Simulation summary

| Compound | Symmetry | Method | Remark | Mean electron mass [m_e] |
|---|---|---|---|---|
| Ga2PbBr6 | R3 | GLLB-SC | - | 0.65 |
| Cs<sub>5</sub>CuSb<sub>2</sub> | R-3m, rhombohedral | DFT (PBEsol) | - | 0.20 |
| AlIn<sub>2</sub>B<sub>2</sub>As<sub>5</sub> | Cm, monoclinic | hybrid DFT (HSE06) | doubtful | 0.29 |
| KZnSO<sub>4</sub>F | C2/c, monoclinic | DFT (r2SCAN) | - | 0.53 |
| BeSeO<sub>4</sub> (beryllium selenate) | I-4, tetragonal | TASK | - | 1.10 |
| MgSnS2 | P3m1 | BEEF-vdW | - | 0.37 |
| Ba<sub>2</sub>Sr<sub>2</sub>Bi<sub>2</sub>O | I4/mmm, tetragonal | PBEsol+D3 | - | 0.15 |
| BiSc2NaO6 | R3 | r²SCAN+D3(BJ)-ATM | - | 0.74 |
| KNaTl2O2 | Cm | hybrid DFT (HSE06) | - | 0.41 |
| Cs<sub>4</sub>ZnSb<sub>2</sub> | R-3m, rhombohedral | AK13 | - | 2.83 |
| Li12BiSb3 | Pm-3m | DFT (PBEsol) | - | 0.32 |
| SnZrI<sub>4</sub>Cl<sub>2</sub> | P-1, triclinic | hybrid DFT (HSE06) | - | 0.39 |
| Na2AuCl | Fm-3m | DFT (PBEsol) | - | 0.27 |
| SrHfV2O8 | C2/m | rSCAN | - | 1.19 |
| Sr<sub>2</sub>La<sub>2</sub>O<sub>2</sub>Te<sub>3</sub> | C2/m, monoclinic | HISS | - | 0.48 |
| MgIn<sub>2</sub>Te<sub>4</sub> (magnesium indium telluride) | P-42m, tetragonal | LMBJ | - | 0.19 |